Computed values

With RPBE ΔSCF on r2SCAN+rVV10 geometries, we obtain for a surface W atom (bonded to O and 10 W, and to O and Ru of the adsorbate; 1.2 Å below the adsorbate-free surface's top heavy atom) beside reacted RuO4 (split into O2Ru (on W) and 2 × O (on W)) on W(110)-(2×1) with 0.5 ML of O in threefold hollow sites (adsorbate coverage of 0.88 per nm²) (remark: its lab check passed, but had no case like this; other products may be lower) a BE(W 4f7/2) relative to the Fermi edge with single-line experimental calibration of 31.59 eV and a W 4f7/2 CLS relative to the substrate component of 0.20 eV.